r2SCAN meta-GGA gives ordered W<sub>0.5</sub>Mo<sub>0.5</sub> [Ama2] (+1.2% uniaxial strain along [010]) a maximum first-shell bond length around tungsten of 3.122 Å and an average Poisson strain of -0.406 %.
DFT (PBEsol) predicts that TiW [P2<sub>1</sub>/m] (+1.5% biaxial strain in the (001) plane) has a maximum first-shell bond length around tungsten of 3.247 Å and a strain perpendicular to the (001) plane of -1.703 %.
r2SCAN meta-GGA gives HfTa<sub>2</sub>W<sub>2</sub>C<sub>5</sub> [Imm2] (+1.2% uniaxial strain along [010]) a maximum first-shell bond length around tungsten of 2.257 Å and an average Poisson strain of -0.224 %.
DFT (PBE) predicts that NbW<sub>2</sub>Mo<sub>2</sub> [Fmmm] (-1% uniaxial strain along [100]) has a maximum first-shell bond length around tungsten of 3.258 Å and an average Poisson strain of 0.277 %.
r2SCAN meta-GGA gives Ta2WCN2 [Pm, No. 6] (+2.4% [001] uniaxial strain) a maximum first-shell bond length around tungsten of 2.162 Å and an average Poisson strain of -0.625 %.
r²SCAN+D3(BJ) gives ordered W<sub>0.25</sub>Mo<sub>0.75</sub>S<sub>2</sub> [Pmm2] (+2% biaxial strain in the (010) plane) a maximum first-shell bond length around tungsten of 2.418 Å and a strain perpendicular to the (010) plane of -0.712 %.
DFT (PBEsol) predicts that WMo<sub>2</sub>N<sub>3</sub> [C2/m] (+1.2% uniaxial strain along [001]) has a maximum first-shell bond length around tungsten of 2.167 Å and an average Poisson strain of -0.328 %.
DFT (PBE) predicts that ZrWGe<sub>4</sub> [P2] (+0.5% biaxial strain in the (001) plane) has a maximum first-shell bond length around tungsten of 2.944 Å and a strain perpendicular to the (001) plane of -0.251 %.
PBE+D3(BJ) gives ordered W<sub>0.75</sub>Mo<sub>0.25</sub>Te<sub>2</sub> [Pm] (at 4 GPa) a maximum first-shell bond length around tungsten of 2.838 Å and a change in cell volume of -6.268 %.
DFT (PBEsol) predicts that WMoN2 [Pmm2] has a maximum first-shell bond length around tungsten of 2.174 Å.